DFT results

a-InGaZnO4 model prepared by cooling at 3 K/ps, O vacancy holding one H (charge 0; as H on metal; the missing O was bonded to 1 In and 2 Ga; nearest metals Ga at 1.8 Å, Ga at 2.2 Å, In at 2.4 Å, In at 3.2 Å and In at 3.7 Å) by LAK on r2SCAN geometries (remark: not checked against measurements; a learned potential made the glass; it may ionize in a larger cell; this form is never the stable one in HSE06) => standard deviation of the whole ESR pattern from In, Ga and H hyperfine splittings 168.6 mT, standard deviation of the whole ESR pattern from In, Ga and H hyperfine splittings (without the nucleus that adds most) 24.5 mT, participation ratio of the spin (as a share of a cell of about 170 atoms) 0.026